Within r²SCAN, CuRhTa (Ama2, #40) is found to have a V/N of 14.5 Å³ per atom.